Calculated properties

* a-InGaZnO (In:Ga:Zn = 2:2:1), O atom (bonded to 1 In and 2 Ga at 1.85 to 2.11 Å), defect-free, quenched sample 4: HSE06 on r²SCAN geometries (remark: such values missed their lab check; a learned potential made the glass) ¹⁷O NMR quadrupolar coupling parameter C_Q 3.45 MHz
* AlCl* → Al* + Cl* on Mo(110): harmonic transition-state theory on r²SCAN+rVV10//rev-vdW-DF2 (remark: the same calculation in rev-vdW-DF2 missed its lab check on barriers) log10 k_fwd (s⁻¹) at 200 °C 8.6, log10 k_fwd (s⁻¹) at 300 °C 9.2, log10 k_fwd (s⁻¹) at 400 °C 9.6, log10 of the reverse rate constant in s⁻¹ at 300 °C, per site at unit coverages 7.0, log10 of the reactive sticking probability at 300 °C 0.0